When the band of the Si-O stretch of O bonded to B and Si (mixed with the B-O stretch of O bonded to B and Si; the lower in wavenumber of 2 such; one mode per cell) at the reacting site after the step B-O-H* + Hf(NMe2)4 → B-O-Hf(NMe2)3* + HNMe2 (earlier: BCl3 binds at O-H and loses Cl as HCl, then H2O replaces the grafted group's Cl with OH, releasing HCl (twice)) on SiO<sub>2</sub>(101) (α-cristobalite, 4.9 single silanols/nm²) (1.6 nm² per periodic cell) is calculated with r²SCAN+rVV10 (remark: not checked against measurements; the product may have lower forms), the infrared intensity (per cell, field normal to the surface) is 7.1 km/mol.